crystal	space group	case	theory	density of states within about 0.4 eV of the Fermi level [states/eV per atom]
Ni₂Pd₂Au₃In₂	P1̄	P-1 order with 57% unlike pairs	vdW-DF	0.519
WMo₂Al₈	C2/m	-	AM05	0.199
Ca8Ni3Pt	Pm	-0.8% uniaxial strain along [001]	v2-sregTM	0.762
ordered PtS₁.₅Te₀.₅	Pm	-	rMS-RPBEl	0.159